DFT results

DD-RSH-CAM gives hafnium molybdate (HfMo<sub>2</sub>O<sub>8</sub>) (space group P-3m1) a theoretical E<sub>g</sub> of 6.6 eV.